Simulation summary

Q: What does r2SCAN + SOC give for n-type conduction in BaZr$_{2}$F$_{10}$ (C2/c)?
A: The absolute Seebeck coefficient S(T = 600 K) at doping level N = 1e+18 cm⁻³ is -740 μV K⁻¹, the absolute Seebeck coefficient S(T = 600 K) at doping level N = 1e+19 cm⁻³ is -542 μV K⁻¹, the absolute Seebeck coefficient S(T = 600 K) at doping level N = 1e+20 cm⁻³ is -343 μV K⁻¹ and the absolute Seebeck coefficient S(T = 600 K) at doping level N = 1e+21 cm⁻³ is -148 μV K⁻¹.